DFT results

reaction (Cp)* → cyclo[CCHCHCHCH]* + H* on Al-terminated γ-TiAl(110) by harmonic transition-state theory on RPBE//rev-vdW-DF2 => log10 k_fwd (s⁻¹) at 200 °C 1.1, log10 k_fwd (s⁻¹) at 300 °C 3.1, log10 k_fwd (s⁻¹) at 400 °C 4.5, log10 of the backward rate constant in site⁻¹ s⁻¹ at 300 °C and unit coverages 7.1
rock-salt polymorph of MgO, pseudomorphic (001) layer, equibiaxial strain +2%, crystal symmetry I4/mmm by HSE06 on r²SCAN+rVV10 geometries (remark: not checked against measurements) => calculated E_gap 6.32 eV
polar o-Hf0.5Zr0.5O2 with 3.12% of the cations replaced by Ba and 1.56% of the O sites left vacant as compensation, (001) epitaxial film, +1% biaxial strain, alloy modeled by one Zr16Hf15BaO63 SQS by r²SCAN+rVV10 (remark: not checked against measurements) => average clamped static dielectric constant 24.5, static relative permittivity ε_r along the film normal at constant strain 25.8, mean optical dielectric constant 4.87, static relative permittivity ε_r along the long axis a at constant strain 21.4, static relative permittivity ε_r along the b axis at constant strain 26.2, static dielectric constant along the polar c axis at fixed strain 25.8
bare W(110), reaction [C6H13S]* + Mo(CO)6 → [C6H13S]Mo(CO)5* + CO at a full inhibitor layer of hexanethiol (bound by HexSH → C6H13S* + ½ H2; 6.1 per nm²), 1.48 nm² cell by optB88-vdW//r²SCAN+rVV10 (remark: not checked against measurements; other bonds change too; the separated products may be too high) => ΔE_rxn (separated reactants → separated products) 2.02 eV
the gas-phase ion-pair formation e⁻ + Zr(CH2SiMe3)Cl3 → Zr(CH2SiMe3)Cl2⁺ (rearranged) + Cl⁻ + e⁻ by ωB97M-V//ωB97X-D3(BJ) (remark: not checked against measurements) => reaction threshold energy from thermochemistry at 0 K 7.47 eV
the gas-phase dissociation GeMe3Cl → GeMe2Cl + CH3 by CCSD(T)//ωB97X-D3(BJ) (remark: not checked against measurements) => bond dissociation energy D_0 3.47 eV
adsorbed CO2 on Si(111):CH3 with every surface Si site bearing one CH3, undissociated, 0.87 molecules/nm² by HSE06-D3//r²SCAN+rVV10 (remark: not checked against measurements; at best metastable, as a reacted form is lower in r2SCAN+rVV10) => adsorption energy, defined as E(adsorbate/surface) − E(surface) − E(free adsorbate) -0.14 eV
S–Br pair (neutral atoms, isolated), pair potential normalized to the Coulomb repulsion of the bare nuclei, lowest electronic state obtained by scalar-relativistic r²SCAN (remark: not checked against measurements) => φ(r = 0.5 Å) 0.0696, φ(r = 0.6 Å) 0.0464, φ(r = 0.7 Å) 0.0324, φ(r = 0.8 Å) 0.0237, φ(r = 0.9 Å) 0.0177, φ(r = 1 Å) 0.0131
HfO2:La,Ta (6.25 and 6.25 cat%, respectively) in the monoclinic P21/c phase, Hf28La2Ta2O64 SQS supercell, one configuration, matched to the polar phase's (001) plane at -2% biaxial strain, own lowest-energy orientation by r²SCAN+rVV10 (remark: not checked against measurements) => average clamped static dielectric constant 18.5, clamped out-of-plane static dielectric constant with the long axis normal to the film and the 2-fold axis in-plane 15.5, mean optical dielectric constant 4.67, smallest principal value of ε_r^S (static) 15.3, intermediate principal static κ at fixed strain 19.0, largest principal static dielectric constant at fixed strain 21.3
wurtzite GaN (space group P63mc), Cd on Ga's site, net spin 1 μB at charge 0 and 0 μB at charge -1 by r2SCAN (remark: such energies were too low in their lab check) => vertical emission energy for radiative electron capture at charge state 0 1.92 eV, E_abs for electron photoemission to the conduction band from q = -1 (vertical) 2.32 eV, optical ionization energy (vertical) for hole detrapping from charge 0 0.44 eV
a-InGaO (In:Ga = 1:2), O atom (bonded to 1 In and 2 Ga; 3.44 Å from the defect) (the higher in coupling of 2 such) at an O vacancy (charge +2; the missing O was bonded to 1 In and 2 Ga; nearest metals Ga at 1.7 Å, Ga at 1.9 Å, In at 2.2 Å, In at 3.2 Å and Ga at 3.5 Å) by r2SCAN (remark: such values missed their lab check; a learned potential made the glass) => nuclear quadrupole coupling constant C_Q of ¹⁷O 6.11 MHz, quadrupolar asymmetry 0.87
tetragonal (P42/nmc) Hf0.5Zr0.5O2, clamped to the polar phase's (101) plane at 0% biaxial strain, in its own lowest orientation, one quasi-random Hf16Zr16O64 cell by r²SCAN+rVV10 (remark: not checked against measurements) => smallest pseudocubic lattice constant 5.040 Å, length of the middle pseudocubic axis 5.072 Å, largest pseudocubic lattice parameter 5.199 Å
α-cristobalite SiO2(101) (4.9 single silanols per nm²) with adsorbed H2, undissociated, 0.61 molecules/nm² by r²SCAN+rVV10 => closest-contact distance between adsorbate H and surface O atoms not bonded to each other 2.90 Å, largest H-H bond length change upon adsorption 0.003 Å
wurtzite beryllium oxide (space group P6_3mc), Zn incorporated on the Be sublattice, uncharged defects, mean over crystal directions by r²SCAN + T-matrix and Boltzmann transport (remark: this method missed its lab check) => κ_ph (T = 300 K, n_def = 1 × 10¹⁷ cm⁻³) 353 W/(m K), phonon thermal conductivity at 300 K and a defect density of 1 × 10¹⁸ cm⁻³ 347 W/(m K), κ_L at 300 K with 1 × 10¹⁹ defects/cm³ 308 W/(m K), 300 K lattice thermal conductivity at a defect density of 1E20 cm-3 171 W/(m K), k_L (300 K, defect conc. 1e21 cm⁻³) 47.0 W/(m K)
titanium disilicide (TiSi2) (space group Cmcm), randomly distributed substitutional Ti on Si sites, c = 12.1/100 per lattice site, or 18% relative to Si sites only by PBEsol (remark: a cell changed shape, which a film might not allow) => crystallographic density D_x 4.28 g cm⁻³, volume change relative to the perfect crystal with the same number of lattice sites (uncertainty at least 0.5 percentage points) 3.3 %
the reaction Al(CH3)2* + RuF5* → Al(CH3)2F* + RuF4* on Al-terminated RuAl(100) by harmonic transition-state theory on r²SCAN+rVV10//rev-vdW-DF2 (remark: the same calculation in rev-vdW-DF2 missed its lab check on barriers) => log10 of the backward rate constant in site⁻¹ s⁻¹ at 300 °C and unit coverages -13.8
surface dissociation step CH3NC(CH3)NC* + * → CH2NC(CH3)NC* + H* on Co/Si-terminated CoSi(100) by harmonic transition-state theory on RPBE//rev-vdW-DF2 => log10 k_fwd (s⁻¹) at 200 °C 5.0, log10 k_fwd (s⁻¹) at 300 °C 6.2, log10 k_fwd (s⁻¹) at 400 °C 7.1, log10 of the backward rate constant in site⁻¹ s⁻¹ at 300 °C and unit coverages 8.9
acetylacetone (enol) adsorbed on β-Si3N4(0001) with 6.0 OH and 6.0 NH per nm², undissociated, 0.67 molecules/nm² by RPA+rSE@PBEsol//r²SCAN+rVV10 (remark: not checked against measurements; the surface is metastable, as it has a lower form) => adsorption energy, defined as E(adsorbate/surface) − E(surface) − E(free adsorbate) -0.74 eV
amorphous multicomponent oxide with In, Ga and Zn cations in a mole ratio of 2:2:1, Ga atom (bonded to 4 O; 2.84 Å from the defect) at interstitial H (charge +1; as a hydroxyl; nearest metals Ga at 2.4 Å, Zn at 2.6 Å, In at 2.7 Å, Ga at 2.8 Å and In at 2.9 Å) by r2SCAN (remark: not checked against measurements; a learned potential made the glass; without the cell's charged background, about 0.2 eV higher per unit of positive charge; with the core hole its sign may differ) => Ga 1s binding energy shift in the initial-state approximation, relative to the Ga mean in the pristine film 0.46 eV, Ga 1s binding energy shift without final-state effects, relative to the same atom in the absence of the defect 0.01 eV
β-gallium(III) oxide (space group C2/m), C incorporated on the O sublattice adjacent to F incorporated on the O sublattice, charge 0, spin 1/2, on the O site with 3 Ga at a mean 1.91 Å and the O site with 3 Ga at a mean 1.87 Å, about C1 symmetry, nucleus: O with 3 Ga at 1.80 to 1.98 Å, 2.89 Å from the atom with the most spin by HSE06 (remark: this charge is never the stable one) => a_iso(¹⁷O) -20.1 MHz, axial component of the ¹⁷O hyperfine tensor, (A∥ − A_iso)/2 -5.27 MHz, ¹⁷O quadrupole coupling constant 6.78 MHz, η_EFG 0.10, net unpaired spin inside the atomic Voronoi polyhedron 0.037 electrons, atomic s spin population ρ_s (PAW sphere) 0.002 electrons
gas-phase reaction CH3CH(CH3)NCCH2 → CH3CHCH2 + CH2CNH by transition-state theory on ωB97M-V with Lindemann falloff (remark: this method missed its lab check on main-group rates) => log10(k/s⁻¹) at 300 °C and 100 Pa N2 -11.4
polar o-Hf0.5Zr0.5O2 with 6.25% of the cations replaced by Al and 1.56% of the O sites left vacant as compensation, Hf15Zr15Al2O63 SQS supercell, one configuration, matched to the polar phase's (111) plane at 0% biaxial strain, own lowest-energy orientation by r²SCAN+rVV10 (remark: not checked against measurements) => energy relative to the polar o-phase (Pca2_1) film 0.0 meV per formula unit
Ta3O8 (space group Pmma) by r²SCAN+rVV10//rev-vdW-DF2 (remark: open d shells are described poorly without a U; only collinear orders in a small cell were searched) => total magnetic moment per formula unit 1 μ_B, maximum atomic magnetic moment μ_max 0.22 μ_B
4H-silicon carbide (space group P6_3mc), Cl incorporated on the C sublattice, 4H polytype, charge 0, spin 1/2, on the hexagonal site of C, about Cs symmetry, nucleus: Cl with 3 Si at 2.20 to 2.51 Å, part of the defect, 2.51 Å from the atom with the most spin by HSE06 (remark: the isotropic part lacks core polarization; in a test radical the isotropic part was over 25% off the all-electron value) => Fermi contact term for ³⁵Cl 42.3 MHz, anisotropic ³⁵Cl hyperfine parameter b (A∥ = a + 2b) 2.23 MHz
gas-phase dissociative electron attachment e⁻ + AsH2(NMe2) → AsH(NMe2) + H⁻ by B2GP-PLYP-D3(BJ)//ωB97X-D3(BJ) (remark: not checked against measurements) => reaction threshold energy from thermochemistry at 0 K 2.25 eV
the gas-phase ion-pair formation e⁻ + Pt(O2CH)2 → Pt(O2CH)⁺ + O2CH⁻ + e⁻ by ωB97M-V//ωB97X-D3(BJ) (remark: not checked against measurements) => reaction threshold energy from thermochemistry at 0 K 9.70 eV
gaseous RhHCl2, name: dichlorohydridorhodium by PBE0-D3(BJ)//ωB97X-D3(BJ) (remark: not checked against measurements; a ground state's spin is unsure) => vertical ionization energy 9.82 eV, adiabatic IE with rearrangement upon ionization 8.87 eV, vertical electron affinity 3.22 eV, EA_ad 3.34 eV
(Mg, Ti)-codoped w-AlN with Mg on 8.33% and Ti on 8.33% of cation sites, fully relaxed, single Al40Mg4Ti4N48 SQS, single domain by r2SCAN (remark: the same calculation in r2SCAN+rVV10 missed its lab check) => piezoelectric strain constant d33 7.7 pm/V, piezoelectric strain constant d31 -2.9 pm/V, piezoelectric strain constant d15 -2.2 pm/V, substrate-clamped piezoelectric response d33,f along c 5.67 pm/V
bulk solid phase of ZrF4 (space group C2/c), etch reaction ZrF4(s) + TMEDA(g) → ZrF4(TMEDA)(g) (TMEDA = tetramethylethylenediamine) by r²SCAN+rVV10 => ΔE_overall per atom removed 0.55 eV
(10-11) Al5W surface (space group P6_322), outer planes as cut: Al/Al/Al/W at depths of 0.0/0.3/0.7/1.0 Å by RPBE//rev-vdW-DF2 (remark: not checked against measurements; the surface reconstructs far from this termination) => γ_surf (at mid-range chemical potentials) 1.53 J/m2
reaction Mo((CH3)3CN)(N(CH3)2)* → Mo((CH3)3CN)* + N(CH3)2* on Mo(110) by harmonic transition-state theory on optB88-vdW//rev-vdW-DF2 (remark: the same calculation in rev-vdW-DF2 missed its lab check on barriers) => log10 k_fwd (s⁻¹) at 200 °C 6.0, log10 k_fwd (s⁻¹) at 300 °C 7.2, log10 k_fwd (s⁻¹) at 400 °C 8.1
the gas-phase dissociation CoCl(CO)2 → CoCl(CO) + CO by ωB97M-V//ωB97X-D3(BJ) (remark: not checked against measurements) => bond dissociation energy D_0 0.83 eV